Computed values

| Crystal | Symmetry | Case | Functional | Remark | Result |
|---|---|---|---|---|---|
| monoclinic PdF$_{5}$ | C2/c | neutral $\mathrm{V_{F}}$ (site 3 of 3), 36-atom cell, Pd-rich growth conditions | rev-vdW-DF2 | doubtful: it includes the strain energy of another functional's geometry | defect formation enthalpy ΔH$_{f}$ 0.1 eV |
| As2S2Se | P21/c | - | HSE06+D3 | - | effective mass of electrons 0.56 m₀ |
| monoclinic RuYO$_{4}$ | P2$_{1}$/c | (001)-oriented surface, film thickness 10.8 Å | SCAN+rVV10 | - | work function Φ 4.7 eV |
| tetragonal Fe$_{4}$VS$_{4}$ | I4/m | - | MACE-MPA-0 (machine-learned potential) | - | E$_{form}$ -0.4 eV atom⁻¹ |
| Sn$_{5}$GeS$_{6}$ | - | 2D sheet | DFT (PBEsol) | doubtful | electron affinity 3.2 eV |
| hexagonal SrBa$_{3}$ | P$\bar{6}$m2 | (11$\bar{2}$0)-oriented surface, film thickness 8.6 Å | rev-vdW-DF2 | - | work function Φ 2.5 eV |
| YMnCo4 | F-43m | - | MS0 | - | DOS within ~0.4 eV of E$_{F}$ 0.894 states/eV per atom; spin polarization P close to the Fermi level -63.62 %; maximum atom-resolved spin moment 3.960 μ_B |
| trigonal Pd$_{2}$Te$_{2}$SeS | P3m1 | - | HISS | - | computed bandgap 0.0 eV |